DFT results

Q: What does r²SCAN+rVV10 give for ordered HgSe$_{0.8}$S$_{0.2}$ in R3m, no. 160?
A: The energy width of the hyperbolic regime is 0.00 eV, the C* (CIE L*C*h) is 4, the lightness index L* is 64, the color coordinate a* is -4, the b* (yellowness/blueness) is 1 and the solar absorptance of a flat surface is 70 %.

Q: What does r2SCAN meta-GGA give for Mg$_6$AgZn$_3$ in P6$_3$mc, no. 186?
A: The energy width of the hyperbolic regime is 0.00 eV, the C* (CIE L*C*h) is 1, the lightness index L* is 94, the color coordinate a* is -1, the b* (yellowness/blueness) is 1 and the minimum principal-axis plasma energy ħω_p,min is 4.63 eV.

Q: What does r2SCAN meta-GGA give for NiCu$_{11}$Al$_8$ in R$\bar{3}$m, no. 166?
A: The energy width of the hyperbolic regime is 0.00 eV, the C* (CIE L*C*h) is 1, the lightness index L* is 81, the color coordinate a* is -1, the b* (yellowness/blueness) is 0.0 and the minimum principal-axis plasma energy ħω_p,min is 6.58 eV.

Task: estimate the r2SCAN meta-GGA result for ordered IrSn$_{1.75}$Ge$_{0.25}$ in P$\bar{4}$3m, no. 215.
Answer: energy width of the hyperbolic regime 0.00 eV, C* (CIE L*C*h) 6, lightness index L* 74, color coordinate a* 2, b* (yellowness/blueness) 6 and minimum principal-axis plasma energy ħω_p,min 5.16 eV

Task: estimate the r2SCAN meta-GGA result for Li2PtAl3O6 in R-3m.
Answer: energy width of the hyperbolic regime 1.17 eV, C* (CIE L*C*h) 6, lightness index L* 42, color coordinate a* 0.00, b* (yellowness/blueness) -6 and minimum principal-axis plasma energy ħω_p,min 0.00 eV

Task: estimate the r2SCAN meta-GGA result for Li3SrNiBi5 in P4/nmm.
Answer: energy width of the hyperbolic regime 0.33 eV, C* (CIE L*C*h) 16, lightness index L* 88, color coordinate a* -7, b* (yellowness/blueness) 15 and minimum principal-axis plasma energy ħω_p,min 1.13 eV

Task: estimate the r2SCAN meta-GGA result for BSb$_3$N in P321, no. 150.
Answer: energy width of the hyperbolic regime 0.00 eV, C* (CIE L*C*h) 8, lightness index L* 89, color coordinate a* 3, b* (yellowness/blueness) -7 and minimum principal-axis plasma energy ħω_p,min 0.41 eV

Q: What does r2SCAN meta-GGA give for Pu2C3-type Y$_2$C$_3$?
A: The energy width of the hyperbolic regime is 0.00 eV, the C* (CIE L*C*h) is 34, the lightness index L* is 82, the color coordinate a* is -9, the b* (yellowness/blueness) is 33 and the solar absorptance of a flat surface is 42 %.

Task: estimate the r2SCAN meta-GGA result for CaLa$_2$PdAu$_5$In$_3$ in I$\bar{4}$m2, no. 119.
Answer: energy width of the hyperbolic regime 0.00 eV, C* (CIE L*C*h) 26, lightness index L* 85, color coordinate a* -1, b* (yellowness/blueness) 26 and minimum principal-axis plasma energy ħω_p,min 4.81 eV

Q: What does r2SCAN meta-GGA give for Nb$_2$BSe in P6$_3$/mmc, no. 194?
A: The energy width of the hyperbolic regime is 0.00 eV, the C* (CIE L*C*h) is 6, the lightness index L* is 70, the color coordinate a* is 6, the b* (yellowness/blueness) is 0.0 and the minimum principal-axis plasma energy ħω_p,min is 3.88 eV.

Task: estimate the r2SCAN meta-GGA result for Sc$_2$Ta$_2$C$_3$N in R$\bar{3}$m, no. 166.
Answer: energy width of the hyperbolic regime 0.00 eV, C* (CIE L*C*h) 7, lightness index L* 64, color coordinate a* -5, b* (yellowness/blueness) -5 and minimum principal-axis plasma energy ħω_p,min 3.03 eV

Q: What does r²SCAN+rVV10 give for In$_3$TaS$_2$ in R3m, no. 160?
A: The energy width of the hyperbolic regime is 0.00 eV, the C* (CIE L*C*h) is 8, the lightness index L* is 84, the color coordinate a* is 4, the b* (yellowness/blueness) is 6 and the minimum principal-axis plasma energy ħω_p,min is 1.51 eV.